Computed values

Formula & Symmetry & System & Functional & Remark & Surface energy σ [J/m^2] \\
\hline
AgCoF4 & Cmmm & (010) surface, 10.9 Å film & PBEsol+U & not the ground state; doubtful: it includes the strain energy of another functional's geometry & 0.26 \\